Sb4Se3Te3 (space group Pmn21), +1% biaxial strain in the (010) plane | PBE+D3 | harmonic average of the effective mass of holes over crystal directions: 0.712 m₀
ordered WS₁.₂₅Se₀.₇₅ (space group #156), -1.5% biaxial strain in the (0001) plane | PBE+D3(BJ) | harmonic average of the effective mass of holes over crystal directions: 0.955 m₀ | energy difference ΔE with respect to the unstrained lattice: 7.881 meV/atom | avg. in-plane stress (+ = tension): -4.477 GPa